Computed values

Q: What does r2SCAN give for GdPd (space group Cmcm)?
A: The formation energy per atom is -0.85 eV/atom.
Measurements on GdPd (Cmcm) find a formation enthalpy of -165 kJ/mol (298 K, high temperature calorimetry).

Task: estimate the r2SCAN result for lacunar spinel GaTi$_4$S$_8$.
Answer: atomic volume 19.2 Å^3/atom

Task: estimate the r²SCAN+rVV10 result for the Tl$_2$Se$_2$S(010) surface (space group Cmc2$_1$).
Answer: surface energy 0.25 J m-2

Task: estimate the HSE06+D3 result for Cs$_2$SnTe$_4$ (space group Pnma) (remark: with a line 72% as strong at 157 cm⁻¹).
Answer: HSE06 Raman shift of the most intense line 126 cm⁻¹

Q: What does r2SCAN give for Ba3Hf2O7 (space group I4/mmm)?
A: The bulk modulus B is 135 GPa.

Q: What does r2SCAN give for the MgTi$_4$N$_5$(001) surface (space group I4/m)?
A: The surface energy is 1.44 J m-2.

Q: What does HSE06+D3 give for InSbTe$_2$ (space group R3m) (remark: without scattering by electrons)?
A: The a-axis lattice thermal conductivity at 300 K (BTE, HSE06) is 0.94 W/mK, the lattice thermal conductivity along the b axis at 300 K from the Boltzmann transport equation with HSE06 is 0.94 W/mK, the κ$_L$,c (300 K, BTE, HSE06) is 0.98 W/mK, the BTE-calculated κ$_{latt}$ in the direction of easiest heat flow at 300 K (DFT-HSE06) is 0.98 W/mK and the HSE06-BTE average κ$_{lat}$ at 300 K with no isotope scattering is 0.96 W/mK.

Task: estimate the r2SCAN result for Nb$_9$Mo$_7$ (space group Pm$\bar{3}$m).
Answer: phonon-limited resistivity at 300 K along the most conductive direction (r2SCAN, with any spin-orbit correction) 5.67 μΩ·cm